Calculated properties

a Fe5Ir(111) slab (Cmmm) was studied in DFT (r2SCAN), where its surface energy equals 2.58 J/m².

Within DFT (r2SCAN), ZnBeO2 (I-42d) is found to have a lattice thermal conductivity in its best direction at 300 K by the Boltzmann equation in r2SCAN of 28.30 W/(m K).

GaAlS3 (Cc) was studied in hybrid DFT (HSE06), where its theoretical least direct gap equals 3.34 eV, its theoretical band gap with spin-orbit coupling equals 3.34 eV, its density equals 2.88 g/cm³ and its energy above competing phases equals 22 meV/atom.

Within DFT (r2SCAN), an Er2Sc3S6(10-1) slab (C2/m) is found to have a surface energy of 0.64 J/m².